Simulation summary

At the r²SCAN+rVV10 level, the reaction Rh(acac)3 → Rh(acac)2* + acac* (Rh(acac)3 = tris(acetylacetonato)rhodium) on bare TiN(100) (1.78 nm² cell) shows a Bader partial charge on the reacting Ti atom in the transition-state structure of 1.97 e and a Bader partial charge on the reacting Rh atom in the transition-state structure of 0.88 e.